crystal, system, theory, remark, isotropic hyperfine coupling a_iso of gallium-69 [MHz], ⁶⁹Ga principal HFCC (smallest in magnitude) [MHz], ⁶⁹Ga hyperfine tensor eigenvalue of second-largest magnitude [MHz], principal ⁶⁹Ga hyperfine coupling constant of largest magnitude [MHz]
amorphous indium gallium oxide with an atomic In:Ga ratio of 1:5, "Ga atom (neighbours O at 1.88, 1.94, 1.95 and 2.31 Å; nearest metal In at 2.93 Å; 1.95 Å from the defect) with the most spin in its sphere at an O vacancy holding one H (charge 0; as H on metal; the missing O was bonded to 1 In and 2 Ga; nearest metals Ga at 1.9 Å, In at 2.1 Å, Ga at 2.1 Å, Ga at 3.1 Å and Ga at 3.6 Å)", HSE06 on r²SCAN geometries, not checked against measurements; a learned potential made the glass; this method's Ga and In couplings were 30 to 70% too small in two measured radicals; the isotropic part lacks core polarization; this form is never the stable one in HSE06, 2272, 2214, 2215, 2386
a-In–Ga–Zn–O with cation ratio In:Ga:Zn = 1:4:1, "Ga atom (neighbours O at 1.89, 1.93, 1.98 and 2.18 Å; nearest metal Ga at 2.68 Å; 5.16 Å from the defect) with the most spin in its sphere at an O vacancy holding one H (charge 0; as H on metal; the missing O was bonded to 2 Ga; nearest metals Ga at 1.8 Å, Ga at 2.5 Å, Zn at 2.7 Å, Ga at 2.8 Å and Zn at 3.0 Å)", LAK on r²SCAN geometries, not checked against measurements; a learned potential made the glass; the isotropic part lacks core polarization; this form is never the stable one in HSE06, 2848, 2783, 2788, 2972